Crystal  System  Method  Remark  Result
α-cristobalite SiO2(101) with 4.9 single silanols per nm²  reaction O-SiH2Me* + O3 → O-SiHMe(OOOH)* (oxidant's insertion; following O-H* + SiH3Me → O-SiH2Me* + H2; the grafted Si is bonded to one O of the surface), 1.63 nm² cell  transition-state theory on ωB97M-V//r²SCAN+rVV10  not checked against measurements; one determinant describes ozone poorly  log10 of the rate constant of crossing the barrier in s⁻¹ (from the adsorbed state, 300 °C) 6.4; log10 of the rate constant of crossing the barrier in s⁻¹ (from the adsorbed state, 400 °C) 7.1
otherwise H-covered Si(001)-2×1  reaction Sb(CH3)3(g) → Sb(CH3)2* + CH3* (dissociative adsorption) at the two atoms of one dimer (bare Si and bare Si), 2.36 nm² cell  transition-state theory on RPBE//r²SCAN+rVV10  r2SCAN+rVV10 missed its lab check on barriers  log10 of the rate constant of crossing the barrier in s⁻¹ (from the adsorbed state, 800 °C) 6.5; log10 of the rate constant of crossing the barrier in s⁻¹ (from the adsorbed state, 1000 °C) 7.5
otherwise H-passivated Si(110) surface  reaction GeH3* → GeH* + H2(g) (elimination from an adsorbed fragment; the group's H leaves with one of its own H atoms) at two bonded surface atoms (Ge-GeH3 and Ge-H), 1.25 nm² cell  transition-state theory on ωB97M-V//r²SCAN+rVV10 with a CCSD(T) cluster correction  not checked against measurements; a higher saddle may lie on the way; the surface rearranged as it relaxed  log10 of the rate constant of crossing the barrier in s⁻¹ (400 °C) -0.5; log10 of the rate constant of crossing the barrier in s⁻¹ (600 °C) 2.7; log10 of the rate constant of crossing the barrier in s⁻¹ (800 °C) 4.7; log10 of the rate constant of crossing the barrier in s⁻¹ (1000 °C) 6.1
β-Si₃N₄(0001) with NH₂ at 6.0 × 10¹⁴ cm⁻² and NH at 6.0 × 10¹⁴ cm⁻²  reaction N-H* + GeMe4 → N-GeMe3* + CH4 (first ligand exchange), 1.50 nm² cell  transition-state theory on r²SCAN+rVV10  this method missed its lab check on barriers  log10 of the rate constant of crossing the barrier in s⁻¹ (from the adsorbed state, 100 °C) -19.8; log10 of the rate constant of crossing the barrier in s⁻¹ (from the adsorbed state, 200 °C) -13.0; log10 of the rate constant of crossing the barrier in s⁻¹ (from the adsorbed state, 300 °C) -8.6; log10 of the rate constant of crossing the barrier in s⁻¹ (from the adsorbed state, 400 °C) -5.5
amorphous Si2N2O with 1.7 NH2, 3.4 OH and 3.4 NH per nm²  etch step (*NH)2(*O)SiF + HF(g) → (*NH)(*O)SiF2 + *NH2 (HF breaking the Si-N back bond), at the Si that starts bonded to F at 1.59, O at 1.64, N at 1.69 and N at 1.71 Å, whose 1.71 Å bond breaks, 1.18 nm² cell  transition-state theory on r²SCAN+rVV10  this method missed its lab check on barriers; a higher saddle may lie on the way; its edge-sharing tetrahedra may be unusually reactive; one patch of a glass that a learned potential made; one site of one small amorphous model; the surface is metastable, as it has a lower form  log10 of the rate constant of crossing the barrier in s⁻¹ (from the adsorbed state, 25 °C) -9.2; log10 of the rate constant of crossing the barrier in s⁻¹ (from the adsorbed state, 250 °C) 0.2; log10 of the rate constant of crossing the barrier in s⁻¹ (from the adsorbed state, 600 °C) 5.1
hydrogen-covered germanium (001) 2×1 surface  reaction H* + H* → H2(g) (recombinative desorption) at facing atoms of two dimer rows (Ge-H and Ge-H), 2.56 nm² cell  transition-state theory on RPBE//r²SCAN+rVV10  r2SCAN+rVV10 missed its lab check on barriers  log10 of the rate constant of crossing the barrier in s⁻¹ (300 °C) -1.1; log10 of the rate constant of crossing the barrier in s⁻¹ (400 °C) 1.1; log10 of the rate constant of crossing the barrier in s⁻¹ (500 °C) 2.7
clean m-ZrO₂(1̄11)  ligand transfer O* + COCl2 → O-COCl* + Cl*, which hands Cl to a top Zr atom (originally bonded to 6 O), 1.33 nm² cell  transition-state theory on ωB97M-V//r²SCAN+rVV10  not checked against measurements; a lower path may exist  log10 of the rate constant of crossing the barrier in s⁻¹ (from the adsorbed state, 150 °C) 10.0; log10 of the rate constant of crossing the barrier in s⁻¹ (from the adsorbed state, 250 °C) 10.4; log10 of the rate constant of crossing the barrier in s⁻¹ (from the adsorbed state, 350 °C) 10.7
hydroxylated Al₂O₃(0001) of the α phase, with 15.3 bridging OH groups per nm²  reaction O-Al(NMe2)2* + H2O → O-Al(NMe2)(OH)* + HNMe2 (co-reactant's ligand exchange; following O-H* + Al(NMe2)3 → O-Al(NMe2)2* + HNMe2; the grafted Al is bonded to one O and one OH of the surface), 1.37 nm² cell  transition-state theory on rev-vdW-DF2//r²SCAN+rVV10  r2SCAN+rVV10 missed its lab check on barriers  log10 of the rate constant of crossing the barrier in s⁻¹ (from an intermediate, 100 °C) 7.6; log10 of the rate constant of crossing the barrier in s⁻¹ (from an intermediate, 200 °C) 8.5; log10 of the rate constant of crossing the barrier in s⁻¹ (from an intermediate, 300 °C) 9.2; log10 of the rate constant of crossing the barrier in s⁻¹ (from an intermediate, 400 °C) 9.6
Ta(110) with a terrace F density of 7.3 per nm²  etch step *TaOF + *F → TaOF2(g) (the Ta is an adatom, and takes F from the terrace), 1.23 nm² cell  transition-state theory on r²SCAN+rVV10  not checked against measurements; a higher saddle may lie on the way; the products lie above the transition state  log10 of the rate constant of crossing the barrier in s⁻¹ (25 °C) -2.3; log10 of the rate constant of crossing the barrier in s⁻¹ (250 °C) 4.3; log10 of the rate constant of crossing the barrier in s⁻¹ (600 °C) 7.9
otherwise bare InN(112̄0)  reaction NH2* → NH* + H* (decomposition of an adsorbed fragment; the group's H moves to a surface N atom that is three or more bonds from its site, and its N atom bonds to a surface In atom that is two bonds from its site) at two bonded surface atoms (In-NH2 and N-H), 1.40 nm² cell  transition-state theory on RPBE//r²SCAN+rVV10  r2SCAN+rVV10 missed its lab check on barriers  log10 of the rate constant of crossing the barrier in s⁻¹ (400 °C) 4.6; log10 of the rate constant of crossing the barrier in s⁻¹ (550 °C) 6.0; log10 of the rate constant of crossing the barrier in s⁻¹ (700 °C) 6.9